{"compound": "PbSnCSe", "space_group": "R3m", "system": "at 2 GPa", "method": "GGA-PBE", "atomic volume [Å³/atom]": 26}